First-principles data

1. BH₂OC(CH₃)(CHC(CH₃)(O)) adsorbed on the Ir(100) surface: rev-vdW-DF2 (remark: a bond is so stretched that an adsorbate may be little more than its pieces; a lower, chelated state may have been missed; some starts fell apart, so it may be short-lived) maximum O-C bond length within the adsorbate 1.43 angstrom, longest C-C bond length in the adsorbate 1.52 angstrom